DFT results

| Formula | Space group | System | Theory | Volume [Å³ per atom] |
|---|---|---|---|---|
| SnSiO₄ | F222 | biaxial ε_∥ = -3%, (001) plane | rigid-ion Morse (force field) | 17.7 |
| delafossite YCuO₂ | R-3m | uniaxial strain ε = +0.5% along [0001] | SevenNet-0 (machine-learned potential) | 15.8 |